First-principles data

formula, space group, case, method, electronic DOS in a window of about ±0.4 eV centered on the Fermi energy [states/eV per atom]
VCrB₂ (vanadium chromium boride), Amm2, "W incorporated on the vanadium sublattice (W_V), 1 out of 7", r2SCAN+SOC, 0.508
Ti₃AlC (titanium aluminum carbide), C2/m, "Sb incorporated on the Ti sublattice (SbTi), 1 out of 21", SG4, 0.725